Calculated properties

At the HSE06 hybrid DFT level, Cd2SnAs4 (Pnma) shows a calculated minimum vertical gap between the valence and conduction bands of 0.79 eV, a calculated band gap with SOC of 0.72 eV and a calculated smallest same-k valence-to-conduction gap with SOC of 0.78 eV.
According to HSE06 hybrid DFT, Na6FeBr2Cl6 (Fm-3m) has a calculated minimum vertical gap between the valence and conduction bands of 3.96 eV.